Calculated properties

GGA-PBEsol run on InAlO3 (R3c) finished: C33 = 252.3 GPa, C44 = 92.91 GPa, Poisson's ratio from the Hill-averaged bulk and shear moduli = 0.264, v_L (polycrystal) = 7.155 km s⁻¹, transverse acoustic velocity v_T in polycrystalline form = 4.050 km s⁻¹, θ_D from elastic constants = 618.2 K